First-principles data

## scission of CH₃CH₂CH₂* into CH₃CH₂CH* and H* on the (011) face of PtSi terminated by Si (axes b < a < c)
r²SCAN+rVV10//rev-vdW-DF2 results
remark: not checked against measurements
surface reaction energy ΔE, each adsorbate in its own cell: 0.70 eV

## C_S/V_S complex (vacancy on the opposite side of the layer) in free-standing monolayer 2H-WS₂
HSE06 results
remark: not checked against measurements
binding energy (positive means attraction) for neutral pair from neutral constituents: 1.28 eV

## the reaction MoO2F2* → MoOF2* + O* on Mo(110) precovered with 10.7 H per nm², 1.12 nm² cell
optB88-vdW//rev-vdW-DF2 results
remark: the same calculation in rev-vdW-DF2 missed its lab check on clean surfaces' barriers; the clean surface was searched harder than the layer; only an estimate, as no saddle converged
transition-state destabilisation relative to the clean surface, both energies referenced to the gas (positive = less stable): 0.72 eV

## N_O defect in amorphous InGaZnO₄ with a low mass density of 5.24 g cm⁻³, charge -1, as a nitride ion, with N bonded to Ga at 1.85 Å, In at 2.12 Å, In at 2.14 Å
r2SCAN results
remark: a learned potential made the glass
highest local vibrational mode frequency of the defect (harmonic, frozen host): 708 cm^-1
QTAIM charge of that N atom: -1.53 e

## free-standing (111) slab of polar orthorhombic (Pca21) ZrO₂ with 5 cation layers, polar axis c, at -1.5% biaxial strain, bare
one-shot HSE06 on r²SCAN+rVV10 orbitals and geometries results
remark: not checked against measurements; the k-mesh can miss a band edge
electron affinity (EA) based on the bulk conduction band edge, on the face with positive polarisation charge: 1.45 eV
bulk-based EA of the negatively polarized surface: 3.42 eV

## non-crystalline In–Ga–Zn oxide with [In]:[Ga]:[Zn] = 1:1:4, O atom (bonded to 1 Ga and 2 Zn; 2.79 Å from the defect) at interstitial H (charge -1; as H on metal; nearest metals In at 1.8 Å, Ga at 2.4 Å, Zn at 2.6 Å, Zn at 2.7 Å and Ga at 3.3 Å)
r2SCAN results
remark: such values missed their lab check; a learned potential made the glass; usually not the lowest form at this charge
C_Q(¹⁷O): 4.65 MHz
asymmetry parameter η of the electric field gradient tensor: 0.34

## otherwise clean Si(001)-2×1, band of the bend of SiH bonded to Ge and two Si (2 modes per cell) at the reacting site before the step H* + H* → H2(g) (at the two atoms of one dimer (Si-H and Ge-H)), 2.4 nm² cell
r²SCAN+rVV10 results
intensity-weighted ⟨ν̃_harm⟩: 623 cm^-1
harmonic frequency ω of the deuterated analog (D for H): 458 cm^-1

## OH-terminated α-cristobalite SiO₂(101) bearing 4.9 single Si–OH groups per square nanometer, C atom (in a molecule with no bond to the surface; bonded to 2 C; one of 2 alike) of intact adsorbed 3-hexyne, coverage 0.61 per nm²
PBEsol ΔSCF on r²SCAN+rVV10 geometries results
remark: not checked against measurements
core-level C 1s binding-energy shift (relative to C bonded to 2 C in gaseous hexyne): 0.09 eV

## gaseous MoCl4(NEt2)⁻, triplet, anion of: tetrachloro(diethylamido)molybdenum
ωB97X-D3(BJ) results
largest angle subtended at Mo by Cl and N: 109 °

## cubic diamond (carbon), substitutional palladium (Pd(C)), charge +1, 1 unpaired electron, no free-carrier scattering
r²SCAN + T-matrix and Boltzmann transport results
remark: this method missed its lab check on dopants that give free carriers; leaves out scattering by the defect's spin or reorientation; rough, as it's largely extrapolated to long waves; rough, as its spin state depends on the k-points
κph (T = 300 K, n_def = 1 × 10²¹ cm⁻³): 88.7 W/mK

## reactant complex (RC) of the protolysis Zn(C₂H₅)₂(g) + N₂H₄(g) → Zn(NH₂NH)(C₂H₅)(g) + C₂H₆(g), singlet
ωB97X-D3(BJ) results
Zn-C bond length (bond that breaks during the reaction): 1.99 Å
Zn-C MBO (bond broken on reaction): 0.93
H-N bond length (bond that breaks during the reaction): 1.01 Å
H-N MBO (bond broken on reaction): 0.98
Zn–N separation for the bond created by the reaction: 2.32 Å
Mayer bond order for the zinc–nitrogen bond established in the course of the reaction: 0.24

## Sn(NMe2)4 adsorbed on TiN(111), with a full layer of O in the places of the next N, and H on one O in three, coverage 1.08 per nm², intact
r²SCAN+rVV10 results
remark: an idealized termination; at best metastable, as a reacted form is lower in r2SCAN+rVV10
adsorbate charge state from Bader charge analysis (net charge, electron gain negative): 0.01 e
work function change upon adsorption: 0.05 eV